First-principles data

formula & symmetry & functional & result \\
\hline
Li4Sr3Ge2N6 & C2/m & r2SCAN & electron occupation of the 4s subshell per germanium atom 0.9; occupied Ge 4s band center relative to the valence band maximum -9.52 eV; electron occupation of the 4p subshell per germanium atom 1.3; occupied Ge 4p band center relative to the valence band maximum -3.48 eV; electron occupation of the 2p subshell per nitrogen atom 4.6; occupied N 2p band center relative to the valence band maximum -1.79 eV \\
ScPt5Al & P4/mmm & r2SCAN & electron occupation of the 3d subshell per scandium atom 1.8; occupied Sc 3d band center relative to the Fermi level -2.81 eV; electron occupation of the 5d subshell per platinum atom 9.0; occupied Pt 5d band center relative to the Fermi level -3.06 eV; electron occupation of the 3p subshell per aluminum atom 2.3; occupied Al 3p band center relative to the Fermi level -3.76 eV \\
LaRuAl11 & C2/m & r2SCAN & electron occupation of the 3p subshell per aluminum atom 2.1; occupied Al 3p band center relative to the Fermi level -4.21 eV \\
Sr2AlRhO6 & Fm-3m & r2SCAN & electron occupation of the 3p subshell per aluminum atom 0.6; occupied Al 3p band center relative to the Fermi level -4.97 eV; electron occupation of the 4d subshell per rhodium atom 6.7; occupied Rh 4d band center relative to the Fermi level -4.43 eV; electron occupation of the 2p subshell per oxygen atom 5.1; occupied O 2p band center relative to the Fermi level -3.05 eV \\
RbHgF2 & Pm & r2SCAN & electron occupation of the 4p subshell per rubidium atom 6.0; occupied Rb 4p band center relative to the valence band maximum -8.71 eV; electron occupation of the 5d subshell per mercury atom 9.9; occupied Hg 5d band center relative to the valence band maximum -5.04 eV; electron occupation of the 2p subshell per fluorine atom 5.8; occupied F 2p band center relative to the valence band maximum -2.25 eV \\
Mg2GaTaN4 & Pmn21 & r2SCAN & electron occupation of the 4s subshell per gallium atom 0.8; occupied Ga 4s band center relative to the valence band maximum -7.82 eV; electron occupation of the 4p subshell per gallium atom 1.0; occupied Ga 4p band center relative to the valence band maximum -3.01 eV; electron occupation of the 5d subshell per tantalum atom 2.8; occupied Ta 5d band center relative to the valence band maximum -2.71 eV \\
Ba2Zn3In & Fmmm & r2SCAN & electron occupation of the 5p subshell per barium atom 6.0; occupied Ba 5p band center relative to the Fermi level -13.94 eV; electron occupation of the 3d subshell per zinc atom 10; occupied Zn 3d band center relative to the Fermi level -7.34 eV; electron occupation of the 5s subshell per indium atom 1.7; occupied In 5s band center relative to the Fermi level -5.18 eV \\
BiSb3Se6 & P21/m & r2SCAN+rVV10 & electron occupation of the 4p subshell per selenium atom 4.5; occupied Se 4p band center relative to the valence band maximum -2.81 eV \\
Mg14SnSb & P-6m2 & r2SCAN & electron occupation of the 5s subshell per tin atom 1.9; occupied Sn 5s band center relative to the Fermi level -7.52 eV; electron occupation of the 5p subshell per tin atom 4.1; occupied Sn 5p band center relative to the Fermi level -2.97 eV; electron occupation of the 5s subshell per antimony atom 1.9; occupied Sb 5s band center relative to the Fermi level -9.76 eV \\
Ru5PtGa6 & Immm & r2SCAN & electron occupation of the 4p subshell per gallium atom 2.0; occupied Ga 4p band center relative to the Fermi level -4.17 eV \\
Ac2CuP2O & C2/m & r2SCAN & electron occupation of the 6d subshell per actinium atom 1.6; occupied Ac 6d band center relative to the valence band maximum -3.53 eV; electron occupation of the 5f subshell per actinium atom 0.5; occupied Ac 5f band center relative to the valence band maximum -3.30 eV; electron occupation of the 3d subshell per copper atom 9.7; occupied Cu 3d band center relative to the valence band maximum -3.24 eV \\
YGaSi & Imma & r2SCAN & electron occupation of the 4d subshell per yttrium atom 2.2; occupied Y 4d band center relative to the Fermi level -2.60 eV; electron occupation of the 4s subshell per gallium atom 0.9; occupied Ga 4s band center relative to the Fermi level -8.09 eV; electron occupation of the 4p subshell per gallium atom 2.4; occupied Ga 4p band center relative to the Fermi level -3.64 eV \\
AgCu2TeO6 & C2/c & r2SCAN+U & electron occupation of the 4d subshell per silver atom 9.4; occupied Ag 4d band center relative to the valence band maximum -2.88 eV; electron occupation of the 3d subshell per copper atom 9.2; occupied Cu 3d band center relative to the valence band maximum -3.65 eV; electron occupation of the 5s subshell per tellurium atom 0.8; occupied Te 5s band center relative to the valence band maximum -10.31 eV \\
MgAu14Sn & Amm2 & r2SCAN & electron occupation of the 5d subshell per gold atom 9.8; occupied Au 5d band center relative to the Fermi level -4.37 eV; electron occupation of the 5s subshell per tin atom 1.7; occupied Sn 5s band center relative to the Fermi level -7.67 eV; electron occupation of the 5p subshell per tin atom 3.1; occupied Sn 5p band center relative to the Fermi level -4.25 eV \\
Ca2Mg(PO4)2·2H2O & P-1 & r2SCAN & electron occupation of the 1s subshell per hydrogen atom 0.4; occupied H 1s band center relative to the valence band maximum -7.37 eV; electron occupation of the 3p subshell per phosphorus atom 1.0; occupied P 3p band center relative to the valence band maximum -4.58 eV; electron occupation of the 2p subshell per oxygen atom 5.1; occupied O 2p band center relative to the valence band maximum -2.65 eV \\
Y4Pd2InGe4 & C2/m & r2SCAN & electron occupation of the 5p subshell per indium atom 2.1; occupied In 5p band center relative to the Fermi level -3.01 eV; electron occupation of the 4s subshell per germanium atom 1.3; occupied Ge 4s band center relative to the Fermi level -8.88 eV; electron occupation of the 4p subshell per germanium atom 3.0; occupied Ge 4p band center relative to the Fermi level -2.82 eV \\
Li2TlCoO4 & I-42m & r2SCAN+U & electron occupation of the 2p subshell per oxygen atom 5.1; occupied O 2p band center relative to the valence band maximum -2.55 eV \\
BaTiTeO6 & P312 & r2SCAN & electron occupation of the 5p subshell per barium atom 5.9; occupied Ba 5p band center relative to the valence band maximum -9.75 eV; electron occupation of the 3d subshell per titanium atom 1.9; occupied Ti 3d band center relative to the valence band maximum -2.56 eV; electron occupation of the 5s subshell per tellurium atom 0.7; occupied Te 5s band center relative to the valence band maximum -8.49 eV \\
Sc3FeB7 & Cmcm & r2SCAN & electron occupation of the 3d subshell per scandium atom 1.8; occupied Sc 3d band center relative to the Fermi level -2.94 eV; electron occupation of the 3d subshell per iron atom 6.8; occupied Fe 3d band center relative to the Fermi level -2.43 eV; electron occupation of the 2p subshell per boron atom 2.6; occupied B 2p band center relative to the Fermi level -4.42 eV \\
Yb3Sn5 & Cmcm & r2SCAN & electron occupation of the 5d subshell per ytterbium atom 2.0; occupied Yb 5d band center relative to the Fermi level -3.48 eV; electron occupation of the 4f subshell per ytterbium atom 13.8; occupied Yb 4f band center relative to the Fermi level -0.41 eV; electron occupation of the 5s subshell per tin atom 1.3; occupied Sn 5s band center relative to the Fermi level -7.36 eV \\
Hf2Pd3In & Cmmm & r2SCAN & electron occupation of the 5d subshell per hafnium atom 2.8; occupied Hf 5d band center relative to the Fermi level -3.00 eV; electron occupation of the 4d subshell per palladium atom 9.2; occupied Pd 4d band center relative to the Fermi level -3.94 eV; electron occupation of the 5s subshell per indium atom 1.1; occupied In 5s band center relative to the Fermi level -6.14 eV \\
Cs2Zr(AsO4)2 & P-3 & r2SCAN & electron occupation of the 4p subshell per arsenic atom 1.2; occupied As 4p band center relative to the valence band maximum -4.17 eV; electron occupation of the 2p subshell per oxygen atom 5.0; occupied O 2p band center relative to the valence band maximum -1.77 eV \\
ZrTi6Mo2 & P-3m1 & r2SCAN & electron occupation of the 4d subshell per zirconium atom 3.3; occupied Zr 4d band center relative to the Fermi level -1.34 eV; electron occupation of the 3d subshell per titanium atom 2.9; occupied Ti 3d band center relative to the Fermi level -1.20 eV; electron occupation of the 4d subshell per molybdenum atom 5.5; occupied Mo 4d band center relative to the Fermi level -1.91 eV \\
PtAgZn6 & P-6m2 & r2SCAN & electron occupation of the 5d subshell per platinum atom 9.4; occupied Pt 5d band center relative to the Fermi level -3.62 eV; electron occupation of the 4d subshell per silver atom 9.8; occupied Ag 4d band center relative to the Fermi level -5.76 eV; electron occupation of the 3d subshell per zinc atom 10; occupied Zn 3d band center relative to the Fermi level -7.86 eV \\